| Compound | Space group | System | Functional | Remark | Result |
|---|---|---|---|---|---|
| SnGe | F-43m | at 3 GPa | PBE | - | average volume per atom 28.3 Å3/atom |
| SnPb₄Se₃Te₂ | Cm, No. 8 | - | r²SCAN | doubtful: it includes the strain energy of another functional's geometry | ΔHf -0.56 eV per atom |
| GaZn₂Ni₃ | P4/mmm, No. 123 | - | MACE-MPA-0 (machine-learned potential) | - | average volume per atom 12.2 Å3/atom |
| Nb₂LiKO₆ | R32, No. 155 | at 6 GPa | PBEsol | - | computed direct band gap 2.071 eV |